Simulation summary

We ran r2SCAN on neutral antisite Mn on the Mg sublattice (MnMg) (next to 10 Mg and 2 Mn) in BiMnMg14 [P-6m2, hexagonal] (32-atom supercell) and found that its electronic density of states near the Fermi level (within about 0.4 eV) is 0.442 states/eV per atom, its degree of spin polarisation around E_F is -17.17 % and its maximum local spin moment is 4.362 Bohr magnetons.